Computed values

* AlN:Si (P63mc, [Si] = 3.0×10²¹ cm⁻³, 6.25% of Al sites), periodic array of neutral dopants, at the undoped r2SCAN lattice, a competing form, site symmetry m: DFT-r2SCAN (remark: not checked against measurements) E_rel vs. the preferred configuration of 3m site symmetry 0.13 eV, mean Si nearest-neighbour bond length 1.851 Å, d_min(Si–NN) 1.812 Å, maximum nearest-neighbor (NN) distance d_max of Si 1.942 Å, displacement Δr of Si relative to the host lattice site 0.21 Å, magnetic moment per impurity atom 0.98 Bohr magnetons
* hexagonal SiC (4H, P6₃mc) containing 7.6×10²⁰ Tl atoms/cm³ in place of 1.56% of the C atoms, periodic array of neutral dopants, site beside 4 Si (hexagonal), at the undoped r2SCAN lattice, a competing form, moved to the site beside 4 Si (quasi-cubic), site symmetry 3m: DFT-r2SCAN (remark: not checked against measurements) E_rel vs. the preferred configuration of 3m site symmetry 0.15 eV, mean Tl nearest-neighbour bond length 2.292 Å, d_min(Tl–NN) 2.268 Å, maximum nearest-neighbor (NN) distance d_max of Tl 2.300 Å, displacement Δr of Tl relative to the host lattice site 0.06 Å, magnetic moment per impurity atom 0.99 Bohr magnetons
* P-doped γ-InSe (space group R3m), 3.12% P on the Se sublattice, 5.3×10²⁰ cm⁻³, bulk layered crystal, periodic array of neutral dopants, site beside 3 In (in its layer's lower half, along z), at the undoped r2SCAN+rVV10 lattice, a competing form, moved to the site beside 3 In (in its layer's upper half, along z), site symmetry 3m: r²SCAN+rVV10 (remark: not checked against measurements) E_rel vs. the preferred configuration of 3m site symmetry 0.01 eV, mean P nearest-neighbour bond length 2.514 Å, displacement Δr of P relative to the host lattice site 0.06 Å